DFT results

Crystal	Space group	Case	Theory	Remark	Result
orthorhombic Fe$_{2}$CoNi$_{5}$	Pmmm, no. 47	+2.4% uniaxial strain along [001], other dimensions held	DFT-PBEsol	-	density of states within about 0.2 eV of the Fermi level 0.692 states/eV per atom; spin polarisation near the Fermi level -55.60 %; largest spin moment on one atom 2.794 μB; energy relative to the unstrained cell 5.330 meV/atom; uniaxial stress, positive in tension 6.822 GPa
tetragonal Rh$_{3}$Zn$_{2}$In	P4/mmm, no. 123	-	DFT-r2SCAN	-	density of states within about 0.2 eV of the Fermi level 0.373 states/eV per atom; shear modulus (Hill average) 83.18 GPa; Young's modulus (Hill average) 217.3 GPa; elastic constant C11 262.8 GPa; elastic constant C12 145.6 GPa; elastic constant C13 147.6 GPa
trigonal Cs$_{2}$CuNiCl$_{6}$	P$\bar{3}$m1, no. 164	on the lattice of Rb2CuNiCl6	DFT-r2SCAN	-	density of states within about 0.2 eV of the Fermi level 0.490 states/eV per atom; largest spin moment on one atom 1.574 μB
cubic FeSi	Pm$\bar{3}$m, no. 221	-0.5% uniaxial strain along [001]	DFT-r2SCAN	-	density of states within about 0.2 eV of the Fermi level 0.278 states/eV per atom; energy relative to the unstrained cell 0.358 meV/atom; uniaxial stress, positive in tension -2.281 GPa
CdSnSSe	Pmm2	at 8 GPa	DFT (LDA)	-	density of states within about 0.2 eV of the Fermi level 0.238 states/eV per atom
monoclinic TiSSe	Cm, no. 8	on the lattice of VSSe	BEEF-vdW	-	density of states within about 0.2 eV of the Fermi level 0.296 states/eV per atom
tetragonal In$_{2}$AlSe$_{4}$	I$\bar{4}$, no. 82	+1.5% biaxial strain in the (001) plane, other dimensions held	MGGAC	-	density of states within about 0.2 eV of the Fermi level 0.352 states/eV per atom
tetragonal TaRhAuZn	I$\bar{4}$m2, no. 119	-	LDA+SOC	-	density of states within about 0.2 eV of the Fermi level 0.962 states/eV per atom; mean Fermi velocity 2.219 10⁵ m/s
tetragonal FePd$_{5}$	P4/mmm, no. 123	-	DFT-HSE06	-	density of states within about 0.2 eV of the Fermi level 0.536 states/eV per atom; spin polarisation near the Fermi level -66.15 %; largest spin moment on one atom 3.527 μB
tetragonal Ba$_{4}$Mg$_{3}$Cu	P4/mmm, no. 123	-	DFT-HSE06	-	density of states within about 0.2 eV of the Fermi level 0.941 states/eV per atom
cubic Rh$_{7}$Au	Fm$\bar{3}$m, no. 225	-	DFT (LDA)	-	density of states within about 0.2 eV of the Fermi level 1.526 states/eV per atom; shear modulus (Hill average) 140.3 GPa; Young's modulus (Hill average) 363.9 GPa; elastic constant C11 429.6 GPa; elastic constant C12 233.1 GPa; elastic constant C44 178.1 GPa
MgInSnSb	P4mm	-	r2SCAN+rVV10	doubtful	density of states within about 0.2 eV of the Fermi level 0.365 states/eV per atom; mean Fermi velocity 10.10 10⁵ m/s
Ti4MnAu3	P4/mmm	-	MS0	-	density of states within about 0.2 eV of the Fermi level 0.652 states/eV per atom; spin polarisation near the Fermi level -0.27 %; largest spin moment on one atom 0.714 μB
rhombohedral VZrCN	R3m, no. 160	+1% uniaxial strain along [0001], other dimensions held	TPSS	-	density of states within about 0.2 eV of the Fermi level 0.453 states/eV per atom; mean Fermi velocity 3.949 10⁵ m/s; energy relative to the unstrained cell 1.483 meV/atom; uniaxial stress, positive in tension 4.694 GPa
orthorhombic Ti$_{3}$Mo$_{5}$	Cmmm, no. 65	-	optB88-vdW	-	density of states within about 0.2 eV of the Fermi level 1.322 states/eV per atom
tetragonal Mn$_{2}$CoGe	P4/mmm, no. 123	+1.5% biaxial strain in the (001) plane	HSE12	doubtful: it relaxed to a cell whose proportions differ from the given one's by over 8%	density of states within about 0.2 eV of the Fermi level 0.202 states/eV per atom; spin polarisation near the Fermi level 15.42 %; largest spin moment on one atom 4.350 μB; energy relative to the unstrained cell 3.326 meV/atom; mean in-plane stress, positive in tension 2.340 GPa
tetragonal HfTiCu	P4/nmm, no. 129	-	DFT-r2SCAN	-	density of states within about 0.2 eV of the Fermi level 0.499 states/eV per atom
cubic TiRh$_{3}$	Pm$\bar{3}$m, no. 221	+5.4% shear strain between [110] and [001]	LAK	-	density of states within about 0.2 eV of the Fermi level 0.893 states/eV per atom; mean Fermi velocity 4.091 10⁵ m/s; energy relative to the unstrained cell 20.83 meV/atom; shear stress 8.476 GPa
tetragonal AgCo$_{4}$	I4/m, no. 87	+3% biaxial strain in the (001) plane	DFT-r2SCAN	-	density of states within about 0.2 eV of the Fermi level 0.792 states/eV per atom; spin polarisation near the Fermi level -68.76 %; largest spin moment on one atom 1.905 μB
FeTi2Te4	C2/m	-	DFT-PBEsol	-	density of states within about 0.2 eV of the Fermi level 0.705 states/eV per atom; shear modulus (Hill average) 53.79 GPa; Young's modulus (Hill average) 133.4 GPa; Poisson's ratio (Hill average) 0.241; longitudinal speed of sound in a polycrystal 4.594 km/s; transverse speed of sound in a polycrystal 2.685 km/s
trigonal Hf$_{3}$S$_{4}$SeTe	P3m1, no. 156	+0.8% biaxial strain in the (0001) plane	rev-vdW-DF2	-	density of states within about 0.2 eV of the Fermi level 0.211 states/eV per atom; energy relative to the unstrained cell 1.315 meV/atom; mean in-plane stress, positive in tension 1.136 GPa
tetragonal TiNb$_{2}$Cu	P4mm, no. 99	-	DFT-HSE06	-	density of states within about 0.2 eV of the Fermi level 0.624 states/eV per atom; mean Fermi velocity 4.946 10⁵ m/s
hcp Rh	P63/mmc	-	r2SCAN-L	-	density of states within about 0.2 eV of the Fermi level 1.746 states/eV per atom; mean Fermi velocity 3.669 10⁵ m/s
trigonal CaInVF$_{6}$	P312, no. 149	-1% uniaxial strain along [0001]	TASK	-	density of states within about 0.2 eV of the Fermi level 0.659 states/eV per atom; spin polarisation near the Fermi level 100 %; largest spin moment on one atom 1.994 μB